Computed values

PBEsol gives the band of the wag of SiH2 bonded to Si (mixed with the wag of H bonded to two Si; one mode per cell) at the reacting site after the step Si2H6(g) → Si2H5* + H* (at the two atoms of one dimer (bare Si and bare Si)) on clean (2 × 1) Si(001) surface (lateral cell size 2.4 nm²) (remark: not checked against measurements; the product may have lower forms; rough, from few k-points) a sum of the two in-plane components of the infrared intensity per cell of 230 km/mol.
rev-vdW-DF2 gives the band of the twist of NH2 bonded to Hf and Si (the higher in wavenumber of 2 such; one mode per cell) at the reacting site after the step N-H* + HfCl4 → N-HfCl3* + HCl on NH$_2$-terminated α-cristobalite SiO$_2$(101) (4.9 NH$_2$/nm²) (lateral cell size 1.6 nm²) (remark: not checked against measurements; one of several forms of this termination; the product may have lower forms) an out-of-plane IR intensity per cell of 8.0 km/mol.